First-principles data

At the harmonic transition-state theory on optB88-vdW//rev-vdW-DF2 level, the reaction CH2N* → HCN* + H* on N-terminated ε-TaN(10-11) (remark: the same calculation in rev-vdW-DF2 missed its lab check on barriers) shows a log10(k_f/s⁻¹) at 200 °C of 8.2, a log10(k_f/s⁻¹) at 300 °C of 9.1, a log10(k_f/s⁻¹) at 400 °C of 9.8 and a lg(k_rev/s⁻¹) at 300 °C, site-normalised, unit coverages of 1.9. According to harmonic transition-state theory on rev-vdW-DF2, the reaction Ir(EtCp)(cod)* → Ir(cyclo[C(CHCH3)CHCHCHCH])(cod)* + H* on Ir(111) precovered with 5.0 O per nm² (1.61 nm² cell, cod: 1,5-cyclooctadiene) (remark: this method missed its lab check on clean surfaces' barriers; may be too fast, as any rise to the separated fragments isn't counted) has a log10(k_f/s⁻¹) at 200 °C of 4.5, a log10(k_f/s⁻¹) at 300 °C of 5.9 and a log10(k_f/s⁻¹) at 400 °C of 7.0. At the harmonic transition-state theory on r2SCAN+rVV10//rev-vdW-DF2 level, *AlH₃F → *AlH₃ + *F on RuAl(100) (Al-terminated) (remark: the same calculation in rev-vdW-DF2 missed its lab check on barriers) shows a log10(k_f/s⁻¹) at 200 °C of 2.6, a log10(k_f/s⁻¹) at 300 °C of 4.5, a log10(k_f/s⁻¹) at 400 °C of 5.9 and a lg(k_rev/s⁻¹) at 300 °C, site-normalised, unit coverages of 9.5. According to harmonic transition-state theory on RPBE//rev-vdW-DF2, *MoO₂Br₂ → *MoO₂Br + *Br over Mo(110) (remark: it probably has a faster way to split) has a log10(k_f/s⁻¹) at 200 °C of 10.0, a log10(k_f/s⁻¹) at 300 °C of 10.4, a log10(k_f/s⁻¹) at 400 °C of 10.7, a lg(k_rev/s⁻¹) at 300 °C, site-normalised, unit coverages of 7.5 and a log10 of the reaction probability per incident gas molecule at 300 °C of 0.0. According to harmonic transition-state theory on RPBE//rev-vdW-DF2, the reaction Me-amd* + NH3* → HMe-amd* + NH2* on Rh(111) (HMe-amd: N,N'-dimethylacetamidine, Me-amd: N,N'-dimethylacetamidinate) has a log₁₀(k_1/s⁻¹), forward step, per site with θ = 1 for each adsorbed reactant, T = 200 °C of -0.3, a log₁₀(k_1/s⁻¹), forward step, per site with θ = 1 for each adsorbed reactant, T = 300 °C of 1.6, a log₁₀(k_1/s⁻¹), forward step, per site with θ = 1 for each adsorbed reactant, T = 400 °C of 2.8 and a lg(k_rev/s⁻¹) at 300 °C, site-normalised, unit coverages of 9.9. At the harmonic transition-state theory on rev-vdW-DF2 level, the reaction Rh(Cp)* → Rh(cyclo[CCHCHCHCH])* + H* on Si-terminated MnP-type RhSi(011) (axes b < a < c) (remark: this method missed its lab check on barriers; the barrier may be too low, as DFT didn't follow the whole path) shows a log10(k_f/s⁻¹) at 200 °C of -4.0, a log10(k_f/s⁻¹) at 300 °C of -1.1, a log10(k_f/s⁻¹) at 400 °C of 0.9 and a lg(k_rev/s⁻¹) at 300 °C, site-normalised, unit coverages of 2.2. According to harmonic transition-state theory on RPBE//rev-vdW-DF2, the reaction SiH2N(C(CH3)(NCH(CH3)2))(CH(CH3)2)* → SiHN(C(CH3)(NCH(CH3)2))(CH(CH3)2)* + H* on Co/Si-terminated CoSi2(110) has a log10(k_f/s⁻¹) at 200 °C of 13.0, a log10(k_f/s⁻¹) at 300 °C of 13.1, a log10(k_f/s⁻¹) at 400 °C of 13.1 and a lg(k_rev/s⁻¹) at 300 °C, site-normalised, unit coverages of 12.7. At the harmonic transition-state theory on RPBE//rev-vdW-DF2 level, the reaction Ru(acac)* + H* → Ru* + Hacac* on Ru(10-11) (Hacac: acetylacetone (enol), acac: acetylacetonate) (remark: close to its periodic image, so may depend on the cell's size; the saddle is only one stage's, and another may be higher; DFT didn't follow the whole path) shows a log₁₀(k_1/s⁻¹), forward step, per site with θ = 1 for each adsorbed reactant, T = 200 °C of -4.8, a log₁₀(k_1/s⁻¹), forward step, per site with θ = 1 for each adsorbed reactant, T = 300 °C of -1.6, a log₁₀(k_1/s⁻¹), forward step, per site with θ = 1 for each adsorbed reactant, T = 400 °C of 0.6 and a lg(k_rev/s⁻¹) at 300 °C, site-normalised, unit coverages of 5.5.